Computed values

wurtzite Al0.75Sc0.25N with P on 4.17% of the anion sites, stress-free, one quasi-random Al36Sc12P2N46 cell, single domain by hybrid DFT (HSE06) (remark: not checked against measurements) => 33 component of the piezoelectric stress tensor e 2.04 C/m², 31 component of the piezoelectric stress tensor e -0.62 C/m², 15 component of the piezoelectric stress tensor e -0.24 C/m², thin-film piezoelectric stress constant e31,f (clamped) -1.55 C/m²
wurtzite-type AlN with calcium substituted on 8.33% and silicon on 8.33% of the cation sites, (0001) film, +2% epitaxial strain, one Al₄₀Ca₄Si₄N₄₈ SQS supercell, single-domain state by DFT-LDA (remark: not checked against measurements) => 33 component of the piezoelectric stress tensor e 2.08 C/m², 31 component of the piezoelectric stress tensor e -0.51 C/m², 15 component of the piezoelectric stress tensor e -0.27 C/m², thin-film piezoelectric stress constant e31,f (clamped) -1.38 C/m²